Ta2C in P-3m1, interstitial Cl (Cl_i), another low site, Cl takes a site of C and pushes that atom out, Cl next to 6 Ta, host C displaced off the lattice sites, 0.01 Å from the nearest ideal C site by PBEsol on rescaled r2SCAN geometries (remark: not checked against measurements; the lowest interstitial has a host atom off its site, which may take a high barrier to reach) => energy relative to r2SCAN's most stable site (Cl next to 6 Ta, host C displaced off the lattice sites), without zero-point energy -0.11 eV
Ni in Fm-3m, interstitial I, ferromagnetic, another low site, I takes a site of Ni and pushes that atom out, I next to 12 Ni, host Ni displaced off the lattice sites, 0.36 Å from the nearest ideal Ni site by r2SCAN on rescaled RPBE geometries (remark: not checked against measurements; the lowest interstitial has a host atom off its site, which may take a high barrier to reach; the small cell strains the interstitial, raising its energy; this functional tends to overestimate metals' moments) => site energy relative to the RPBE minimum, which has I neighbouring 12 Ni and displaced host Ni, without zero-point correction 0.18 eV
NiSi in Pnma, interstitial I (I_i), another low site, I takes a site of Si and pushes that atom out, I next to 5 Ni and 4 Si, one Si atom moved from its own site to a site of Ni, host Ni displaced off the lattice sites, 0.26 Å from the nearest ideal Si site by r2SCAN+rVV10 on rescaled r2SCAN geometries (remark: not checked against measurements; the lowest interstitial has a host atom off its site, which may take a high barrier to reach; the small cell strains the interstitial, raising its energy) => energy relative to r2SCAN's most stable site (I next to 5 Ni and 3 Si, one Si atom moved onto a site of Ni, host Ni displaced off the lattice sites), without zero-point energy 0.11 eV
TaN in P-62m, interstitial He (He_i), another low site, He next to 1 Ta and 3 N, 1.57 Å from the nearest ideal Ta site by DFT-r2SCAN (remark: not checked against measurements) => ZPE-uncorrected site energy measured from the r2SCAN-preferred helium site (coordination of 4 Ta and 6 N) 0.03 eV
MoSi2 in I4/mmm, interstitial F (F_i), another low site, F next to 1 Si and 2 Mo, 1.07 Å from the nearest ideal Si site by PBEsol on rescaled r2SCAN geometries (remark: not checked against measurements) => ZPE-uncorrected site energy measured from the r2SCAN-preferred fluorine site (coordination of 1 Si and 1 Mo) 0.02 eV
Ni3Al in Pm-3m, interstitial I (I_i), another low site, I takes a site of Al and pushes that atom out, I next to 12 Ni, one Al atom moved from its own site to a site of Ni, host Ni displaced off the lattice sites, 0.04 Å from the nearest ideal Al site by RPBE on rescaled r2SCAN geometries (remark: not checked against measurements; run without spin, though r2SCAN would give the crystal moments; the lowest interstitial has a host atom off its site, which may take a high barrier to reach; the small cell strains the interstitial, raising its energy) => relative energy (above r2SCAN's most stable site, which has I next to 12 Ni, one Al atom moved from its own site to a site of Ni, host Ni displaced off the lattice sites; without zero-point energy) 0.05 eV
Ti2N in P42/mnm, interstitial Cl (Cl_i), another low site, Cl next to 6 Ti and 2 N, 1.77 Å from the nearest ideal Ti site by DFT-r2SCAN (remark: not checked against measurements; the lowest interstitial has a host atom off its site, which may take a high barrier to reach) => energy relative to r2SCAN's most stable site (Cl next to 6 Ti, host N displaced off the lattice sites), without zero-point energy 0.11 eV